Calculated properties

CHNC on Co/Si-terminated CoSi2(110) | rev-vdW-DF2 | shortest bond from adsorbate C to surface Co 1.82 Å | shortest bond from adsorbate C to surface Si 1.90 Å | longest C-N bond length within the adsorbate 1.38 Å | C-H bond length within the adsorbate 1.10 Å